DFT results

Compound & Symmetry & Case & Theory & Remark & Vacancy trapping energy of interstitial iodine neglecting zero-point energy (positive when trapping is favorable) [eV] & Interstitial I–vacancy binding energy including zero-point energy (positive = attractive) [eV] \\
\hline
Rh & Fm-3m & bound vacancy–iodine pair, I next to 12 Rh & DFT (r2SCAN) & not checked against measurements; the small cell strains the interstitial, raising its energy & 7.76 & 7.78 \\